Q: What does r2SCAN give for a •N≡Ga3 dangling bond with the N replaced by Se, near the interface of HfO₂ on GaN(0001) (1.2 Å into the GaN from interface 2, the N face, (000-1), of GaN against HfO2) (remark: one site in one model; shallow levels aren't counted)?
A: The stable charge across the gap of GaN is 0.00 e.